Simulation summary

MgCd3Zn2O6 [Cm] was studied in HSE06, where its V/N equals 14 Å^3/atom.
Fe6C3N2 [R-3m] was studied in r2SCAN, where its V/N equals 9 Å^3/atom.
Ti2RuNiBi2 [I-42d] was studied in PBEsol, where its direction-averaged hole mass m_h (harmonic mean) equals 0.714 m₀, its polycrystalline shear modulus in the Voigt-Reuss-Hill approximation equals 49.95 GPa, its E_Hill equals 133.1 GPa, its elastic constant C11 equals 209.2 GPa and its elastic constant C12 equals 94.20 GPa.
CoAg2 [I4/mmm] was studied in MACE-MPA-0 (machine-learned potential), where its elastic constant C44 equals 52.81 GPa, its Poisson's ratio (Hill) equals 0.338, its longitudinal sound speed in the polycrystalline material equals 4.064 km s⁻¹, its transverse sound velocity v_t of the polycrystalline aggregate equals 2.010 km s⁻¹ and its Debye temperature from elastic wave velocities equals 267.9 K.